Computed values

According to LAK on r2SCAN geometries, an O atom (bonded to 1 In, 1 Ga and 1 Zn at 1.85 to 2.08 Å) in InGaZnO4 (amorphous, quench rate = 270 K/ps) (pristine, quenched model 3) (remark: such values missed their lab check; a learned potential made the glass) has a quadrupole coupling C_Q of ¹⁷O of 4.07 MHz.